r²SCAN+rVV10 predicts that IrI2Br2 [P-1] has a density of 6.18 g/cm³, an energy above competing phases of 26 meV/atom and a cohesive energy of 2.93 eV/atom.
r²SCAN+U gives NaCr2W2OF11 [C2] a density of 5.15 g/cm³ and an energy above competing phases of 113 meV/atom.
DFT (r2SCAN) predicts that Hf2GeO6 [C2/c] has a density of 9.14 g/cm³, an energy above competing phases of 29 meV/atom and a cohesive energy of 6.86 eV/atom.
r²SCAN+rVV10 predicts that La2FeRhTe6 [C2/m] has a density of 6.92 g/cm³, an energy above competing phases of 106 meV/atom, a cohesive energy of 4.45 eV/atom and a states at Fermi level of 0.09 per eV per atom.
DFT (r2SCAN) predicts that PaOs3B [P63/mmc] has a density of 18.07 g/cm³, an energy above competing phases of 115 meV/atom, a cohesive energy of 7.70 eV/atom and a states at Fermi level of 0.34 per eV per atom.
DFT (r2SCAN) gives MgTa2O4 [Pbcn] (no spin) a density of 9.62 g/cm³ and a cohesive energy of 6.86 eV/atom.
r²SCAN+rVV10 predicts that Ni3BiN [Cmcm] has a density of 10.02 g/cm³, an energy above competing phases of 181 meV/atom, a cohesive energy of 4.24 eV/atom and a states at Fermi level of 0.52 per eV per atom.
r²SCAN+rVV10 gives BiNiO2F [P4mm] a density of 8.20 g/cm³, an energy above competing phases of 80 meV/atom and a cohesive energy of 4.42 eV/atom.